Simulation summary

| Crystal | Case | Functional | Remark | E_rel of the parent crystal (reference: bulk monoclinic P21/c) [meV per cation] |
|---|---|---|---|---|
| free-standing Hf0.5Zr0.5O2 slab (parent phase: polar orthorhombic Pca21, orientation: (111), cation layers: 5) | polar axis c, Hf and Zr in alternate planes, with 3 H2O taken up on each face per 45 Å² cell | PBEsol on r²SCAN+rVV10 geometries | not checked against measurements | 55.2 |
| free-standing ZrO2 slab (parent phase: polar orthorhombic Pca21, orientation: (101), cation layers: 8) | polar axis c, bare | r²SCAN on r²SCAN+rVV10 geometries | not checked against measurements | 50.0 |